Calculations on rhombohedral Zn5Se2Te3 [R3m] with DFT (r2SCAN) yield a lattice parameter a of 4.203 Å, a lattice parameter c of 51.37 Å, a volumetric mass density of 5.500 g cm⁻³ and a mean nearest-neighbour (NN) spacing of 2.539 Å.

Calculations on W2CrFe [Fm-3m] with v2-sregTM yield a N(E) within ~0.2 eV of EF of 0.529 states/eV per atom, a spin polarisation in the vicinity of the Fermi level of 27.16 % and a maximum local spin moment of 1.763 μB.

With DFT (r2SCAN), we obtain for Nb3V2Cr [P2/m] a cell volume per atom of 15.4 Å^3/atom.

With DFT (PBEsol), we obtain for GeS2 [P3121] (-0.75% biaxial strain in the (0001) plane) a computed band gap of 1.65 eV. In the lab, unstrained GeS2 (amorphous, glass) shows an optical gap of 3.2 eV (approximate).